{"compound": "Ca1 In1 Se8 Y3 Zn1", "space_group": "Pmn2_1", "system": "(021) facet", "method": "r²SCAN+rVV10", "surface energy [J m⁻²]": 0.7}
{"compound": "Fe4 Lu1 P2", "space_group": "P4_2/mnm", "system": "(110) facet", "method": "DFT (r2SCAN)", "surface energy [J m⁻²]": 1.8}
{"compound": "Si2 Zr3", "space_group": "P4/mbm", "system": "(210) facet", "method": "DFT (r2SCAN)", "surface energy [J m⁻²]": 2.2}
{"compound": "As1 Cu3 Se4", "space_group": "I-42m", "system": "(111) facet", "method": "DFT (r2SCAN)", "surface energy [J m⁻²]": 0.3}
{"compound": "Tl4Nb2S11", "space_group": "C2", "system": "(10-1) surface", "method": "DFT (r2SCAN)", "surface energy [J m⁻²]": 0.1}
{"compound": "Cu1 Mg2 Zn3", "space_group": "P4_332", "system": "(311) facet", "method": "DFT (r2SCAN)", "surface energy [J m⁻²]": 1.2}
{"compound": "Ba15EuSc16O40", "space_group": "Pm", "system": "(20-1) surface", "method": "DFT (r2SCAN)", "surface energy [J m⁻²]": 0.8}
{"compound": "KBaHgS2F", "space_group": "Pmmn", "system": "(114) surface", "method": "r²SCAN+rVV10", "surface energy [J m⁻²]": 0.3}
{"compound": "Ge12 O47 Si12 Te1", "space_group": "P1", "system": "(011) facet", "method": "DFT (r2SCAN)", "surface energy [J m⁻²]": 0.9}
{"compound": "Cr1 Cu1 O4", "space_group": "P2_1", "system": "(111) facet", "method": "r²SCAN+U+rVV10", "surface energy [J m⁻²]": 0.6}
{"compound": "GaB4As5", "space_group": "I-4", "system": "(100) surface", "method": "DFT (r2SCAN)", "surface energy [J m⁻²]": 1.3}
{"compound": "CaLaAlGeO6", "space_group": "R3", "system": "(01-15) surface", "method": "DFT (r2SCAN)", "surface energy [J m⁻²]": 1.4}